DFT results

| Crystal | Space group | Functional | Remark | net magnetization [μB per atom] |
|---|---|---|---|---|
| CsCaBi | Pnma | DFT (r2SCAN) | - | 0.00 |
| AsH₂O₆Sb | P1, triclinic | r2SCAN+rVV10 | - | 0.00 |
| Hg₂K | Fd3̄m, cubic | DFT (r2SCAN) | - | 0.00 |
| CsCoWCl6 | P-6m2 | r2SCAN+U+rVV10 | - | 0.00 |
| CsLiMgTe2 | I-4m2 | HSEsol | - | 0.00 |
| Bi₅Na₃O₁₂ | Pm, monoclinic | DFT (r2SCAN) | - | 0.00 |
| Al₈BaCo | Fm3̄m, cubic | DFT-PBE | - | 0.00 |
| Hf2Ru3RhSi2 | Pn-3m | DFT-PBE | - | 0.00 |
| TbPtGe2 | Immm | DFT-PBE | 4f moments left out | 0.00 |
| MnFeO4 | I-4 | r2SCAN+U | - | 0.50 |
| AuInTi | P6̄2m, hexagonal | DFT (r2SCAN) | the magnetic order is undecided | 0.41 |
| Ba₄I₅N | I222, orthorhombic | r2SCAN+rVV10 | - | 0.00 |
| AuCs₂F₆K | I4/mmm, tetragonal | r2SCAN+rVV10 | - | 0.00 |
| HgNa₃ | Fm3̄m, cubic | DFT-PBE | - | 0.00 |
| AlZr3S6 | P321 | r2SCAN+rVV10 | - | 0.00 |
| MgSc₄Si₄Zr | P4/m, tetragonal | DFT (r2SCAN) | - | 0.11 |
| Cs₃TaTe₅ | P6₃/m, hexagonal | r2SCAN+rVV10 | - | 0.00 |
| SnTe | Cmc2₁, orthorhombic | r2SCAN+rVV10 | - | 0.00 |
| CoFeRhZn | F4̄3m, cubic | DFT (r2SCAN) | - | 1.21 |
| Br₄IKrNb | P1̄, triclinic | r2SCAN+rVV10 | - | 0.00 |
| C₃FGe | P3̄m1, trigonal | r2SCAN+rVV10 | - | 0.00 |
| CsF₆P | R3̄, rhombohedral | r2SCAN+rVV10 | - | 0.00 |
| AgTaSe3 | Cmcm | DFT (r2SCAN) | - | 0.00 |
| AlLiTi₂ | Fm3̄m, cubic | DFT (r2SCAN) | - | 0.00 |
| Cl₃Mg₂MnN | P3m1, trigonal | DFT (r2SCAN) | - | 0.00 |
| HgSiTe₄Tl₂ | P4/nbm, tetragonal | r2SCAN+rVV10 | - | 0.00 |
| Rb2FeF6 | C2/m | r2SCAN+U | the magnetic order is undecided | 0.44 |
| AlNaS₂ | Pna2₁, orthorhombic | r2SCAN+rVV10 | - | 0.00 |
| Li₃O₄V | P6₃mc, hexagonal | DFT (r2SCAN) | - | 0.00 |
| GeLaV | I4/mmm, tetragonal | DFT (r2SCAN) | - | 0.00 |
| CCa₂N₂Te | C2/m, monoclinic | DFT (r2SCAN) | - | 0.00 |
| AuBaF | P4/nmm, tetragonal | r2SCAN+rVV10 | - | 0.00 |